r²SCAN run on ScCoCuAl (F-43m) finished: E_f = -0.4 eV/atom
r²SCAN run on NbRuB3 (Cmcm) finished: 4d orbital population per Nb atom (occupied states) = 4.1, centre of gravity of the occupied Nb 4d states with respect to the Fermi energy = -4.37 eV, 4d orbital population per Ru atom (occupied states) = 7.1, centre of gravity of the occupied Ru 4d states with respect to the Fermi energy = -3.45 eV, 2p orbital population per B atom (occupied states) = 2.5, centre of gravity of the occupied B 2p states with respect to the Fermi energy = -5.79 eV